Calculated properties

Compound & Space group & System & Functional & Remark & Result & experiment \\
\hline
GaTlSSe & P3m1, #156 & - & PBE+D3(BJ) & - & average volume per atom 26.0 Å3/atom & - \\
D019 SnTi3 & P63/mmc, #194 & - & DFT (PBEsol) & - & average volume per atom 17.3 Å3/atom & - \\
zinc-blende tin monocarbide & F-43m, #216 & - & PET-OMat-S (machine-learned potential) & - & bulk modulus K 119 GPa & - \\
HfGeSi2O8 & I-4m2, #119 & - & MS2 & - & average volume per atom 10.1 Å3/atom & - \\
CrMoO5S & Pm, #6 & -1.5% biaxial strain in the (001) plane & r2SCAN+rVV10 & - & min. optical phonon freq. at Γ (imag. as negative) -29.89 cm-1 & - \\
rhombohedral perovskite lanthanum aluminium oxide & - & - & PET-OMat-S (machine-learned potential) & - & Debye temperature (elastic) 628.0 K & - \\
VTiO4 & I-4m2, #119 & started as I-4m2 & DFT (PBE) & - & average volume per atom 11.4 Å3/atom & - \\
OsCa2H6 & Fm-3m, #225 & +2% biaxial strain in the (110) plane, other dimensions held & DFT (PBEsol) & - & mean nearest-neighbour (NN) spacing 1.898 Å; minimum first-shell distance around Ca 2.529 Å; maximum distance from Ca to its first-shell neighbors 2.579 Å & - \\
Ga3InS4 & P3m1, #156 & - & PBE+D3(BJ) & - & electron effective mass 0.18 mₑ & - \\
LaSrRbTeO6 & F-43m, #216 & - & DFT (PBE) & - & electron effective mass 0.55 mₑ & - \\
Sr2In2AlPb & P3m1 & +3.6% uniaxial strain along [1-100] & PET-MAD-S 1.6 (machine-learned potential) & - & average volume per atom 30.2 Å3/atom & - \\
LuTaO4 & P-4m2 & at 4 GPa & PBE0@PBE & - & calculated minimum vertical band gap 5.884 eV & - \\
TlCsCl2 & P-3m1, #164 & - & DFT (PBEsol) & - & bulk modulus K 18 GPa & - \\
cubic BaTiO3 & Pm-3m & +1.5% shear strain between [001] and [110] & vdW-DF-cx & doubtful & hole effective mass m_h* harmonically averaged over directions 1.115 mₑ & - \\
PtRu & P4/mmm, #123 & +1.6% biaxial strain in the (001) plane, other dimensions held & PET-OMAD-S (machine-learned potential) & without LO-TO splitting & ω_max(Γ) 188 cm-1 & - \\
Sn2Au3Pd & C2/m, #12 & +1.5% biaxial strain in the (001) plane & DFT (PBE) & - & cell parameter a 14.54 Å; lattice parameter b 3.521 Å; unit-cell edge length c 10.13 Å; density 12.20 g/cc; mean nearest-neighbour (NN) spacing 2.780 Å; minimum first-shell distance around Pd 2.777 Å & - \\
GeSi2N4 & Imma, #74 & -0.8% biaxial strain in the (001) plane & SevenNet-0 (machine-learned potential) & - & average volume per atom 9.0 Å3/atom & - \\
Ga4TeSe2S & P3m1 & - & PBE+D3(BJ) & - & mean nearest-neighbour (NN) spacing 2.474 Å; cell parameter a 3.821 Å; unit-cell edge length c 15.91 Å; ⟨d_NN⟩ (Ga site, 4-fold coordination) 2.492 Å & - \\
SiNb2N3 & P-3m1 & -1.2% biaxial strain in the (0001) plane & DFT (PBE) & - & cell parameter a 2.826 Å; unit-cell edge length c 16.73 Å; density 7.347 g/cc; mean nearest-neighbour (NN) spacing 2.061 Å; minimum first-shell distance around N 1.912 Å; maximum distance from N to its first-shell neighbors 2.201 Å & - \\
NbW2CrC4 & Pmm2, #25 & - & MACE-MPA-0 (machine-learned potential) & - & average volume per atom 10.2 Å3/atom & - \\
ScBN2 & Cm, #8 & - & r2SCAN+D3(BJ)+SOC & - & calculated band gap 0.00 eV & - \\
cubic monostrontium ruthenate & - & at 2.5 GPa & DFT (PBE) & - & DOS within ~0.2 eV of E_F 0.530 states/eV per atom; spin polarization ratio near the Fermi energy 3.57 %; max. atomic spin moment m_s 0.931 μ_B & SrRuO3 (perovskite, Pnma) at ambient pressure: ordered moment 1.4 μB (for Ru, neutron diffraction) \\
VCd2AsO7 & C2/m, #12 & - & DFT (LDA) & - & cell parameter a 10.79 Å; lattice parameter b 8.926 Å; unit-cell edge length c 6.879 Å; density 5.189 g/cc; mean nearest-neighbour (NN) spacing 1.789 Å; β (conventional cell) 116.6 ° & - \\
L12 Pb3La & - & +1% biaxial strain in the (001) plane & r2SCAN+SOC & doubtful & ⟨v_F⟩ 4.302 10⁵ m/s & - \\